{"formula": "NiSi₂(311)", "sg": "Fm3̄m", "case": "14.6 Å thick film", "xc": "DFT (PBEsol)", "density of states within about 0.2 eV of the Fermi energy [states/eV per atom]": 0.208}
{"formula": "PuOCl(100)", "sg": "P4/nmm", "case": "7.9 Å thick film", "xc": "r2SCAN meta-GGA", "electron affinity (EA) [eV]": 2.8}